Calculated properties

SnPbGe₃Si₃ (#6), ε_biax = -2% in the (001) plane by OFR2 → density of states within about 0.2 eV of the Fermi level 0.075 states/eV per atom
Zn2SnO4 (Cmmm) by PBEsol → lowest optical phonon at the zone centre (negative if imaginary) 72.24 cm⁻¹
BeCd₄SSe₄ (#44) by r2SCAN → lowest optical phonon at the zone centre (negative if imaginary) 32.12 cm⁻¹
CdHg₅S₄Te₂ (#156), uniaxial strain ∥ [112̄0]: +3%, transverse dimensions constant by PBEsol → lowest optical phonon at the zone centre (negative if imaginary) 16.13 cm⁻¹
N₃SO₂F (fluorosulfonyl azide) (#9), at 1 GPa by LDA → volume 12.3 Å³/atom
GaCl₂I (#12) by r2SCAN+D3(BJ) → lowest optical phonon at the zone centre (negative if imaginary) 36.15 cm⁻¹
Sr2BaCd (P4mm) by r2SCAN → calculated band gap 0.00 eV
Co₄N (tetracobalt nitride) (#221) by PBEsol+SOC → net magnetic moment 1.25 μB/atom
C₂H₃AuClN (#11) by DD-r2SCANH → calculated band gap 5.85 eV
LaNi (#63) by PET-MAD-S 1.6 (machine-learned potential) → volume 22.2 Å³/atom
Sc8Si5C (I-4) by r2SCAN → density of states within about 0.4 eV of the Fermi level 0.416 states/eV per atom, highest zone-centre vibration of the computed cell 417.1 cm⁻¹
LiGePSe (R3m) by revTPSS (remark: doubtful: it includes the strain energy of another functional's geometry) → formation energy -0.48 eV/atom
LaTi₂Zn (#99) by PBEsol → resistivity times mean free path, ρλ (mean over directions) 9.497 10⁻¹⁶ Ω m², resistivity times mean free path, ρλ (in the basal plane) 8.103 10⁻¹⁶ Ω m², resistivity times mean free path, ρλ (along c) 14.48 10⁻¹⁶ Ω m², Poisson's ratio (Hill average) 0.287, longitudinal speed of sound in a polycrystal 4.491 km/s, transverse speed of sound in a polycrystal 2.456 km/s
TiRuAl (#63) by r2SCAN → formation energy -0.61 eV/atom
TaPt₆Al (#123) by PBEsol → volume 15.0 Å³/atom
MnCo₂Al (#225), ε_biax = +1.2% in the (111) plane by PBEsol (remark: without LO-TO splitting) → highest zone-center phonon frequency 360 cm-1